1. trigonal lithium calcium aluminum fluoride (space group P312), (11-20) facet, 7.5 Å film: PBEsol ionization energy 8.49 eV
2. PbSb2O6-type calcium metaantimonate (space group P-31m), (11-20) facet, 10.6 Å film: r2SCAN+D4 ionization energy 7.49 eV
3. monoclinic Cu₂GaAlO₄ (space group C2/m), (010) facet, 4.4 Å film: PBE ionization energy 4.75 eV
4. rhombohedral YInTeSe (space group R3m), (11-20) facet, 6.3 Å film: AM05 ionization energy 4.12 eV
5. rhombohedral Y₃AlN₄ (space group R-3m), (11-20) facet, 8.3 Å film: PBE ionization energy 2.92 eV
6. orthorhombic Ge₅Si (space group Imm2), (100) facet, 8.0 Å film, hydrogen-capped: PBEsol ionization energy 4.46 eV
7. rhombohedral InGaO₃ (space group R-3), (0001) facet, 4.8 Å film: WC ionization energy 5.31 eV
8. monoclinic CaMgO₄ (space group P2₁/c), (001) facet, 7.7 Å film: PBEsol ionization energy 4.57 eV
9. Ta2O5 (space group Cmmm), (010) surface, 6.5 Å film: PBE0@PBE ionization energy 7.22 eV
10. monoclinic chromium thiophosphate (space group C2/m), 2D slab, 2 layers: LDA ionization energy 5.74 eV
11. ZrTiS6 (space group Pm), sheet, 2 layers: LDA (remark: doubtful) ionization energy 5.93 eV
12. tetragonal lithium thiophosphate (space group I-42m), (100) facet, 5.5 Å film: PBEsol0 ionization energy 6.80 eV